compound; space group; system; functional; surface energy σ [J m⁻²]
Cs₃IrH₆; Fm3̄m, no. 225; (110) face, 12.7 Å film; r2SCAN+D3(BJ)+SOC; 0.41